DFT results

compound; symmetry; method; remark; formation energy per atom [eV atom⁻¹]; lab value
CoCrN2; P6_3mc, hexagonal; PET-OMat-S (machine-learned potential); -; -0.20; -
Pb2Fe2OS2F2; I4/mmm, tetragonal; r²SCAN; -; -1.38; -
Hf2PdGa; Fm-3m, cubic; LDA; -; -0.47; -
Sn7Se2Te5; C2/m, monoclinic; vdW-DF3-opt1; doubtful: it includes the strain energy of another functional's geometry; -0.32; -
HfTiNb2Se8; C2/m, monoclinic; optPBE-vdW; -; -1.03; -
ZrSe2Br2; C2/m; LDA; doubtful: it includes the strain energy of another functional's geometry; -1.31; -
FeAsS4; C2/m, monoclinic; rev-vdW-DF2; "not the ground state; doubtful: it includes the strain energy of another functional's geometry"; -0.34; -
CaMgPt2Al; I-4m2; mBEEF; -; -1.00; -
AgIn2Ga; Cm, monoclinic; PET-OMAD-S (machine-learned potential); -; 0.04; -
SnSeTe; P6_3mc, hexagonal; r²SCAN+rVV10; -; -0.26; -
CuHg2BSe4; I-4, tetragonal; TM; -; -0.09; -
HgTe; P42/mnm; LDA; -; -0.09; HgTe (cubic, F-43m): formation enthalpy = -32.2 kJ/mol (298 K)
Zr2GeAsTe2; P-4m2, tetragonal; r²SCAN+D3(BJ); -; -0.97; -
Ca2LaS3; P-3m1, trigonal; r²SCAN; -; -2.43; -
Rb2PdO2; Cmc2_1, orthorhombic; r²SCAN+D3(BJ)-ATM; -; -1.15; -
TiNi4Pt; F-43m; RPA@PBEsol; doubtful: it includes the strain energy of another functional's geometry; -0.38; -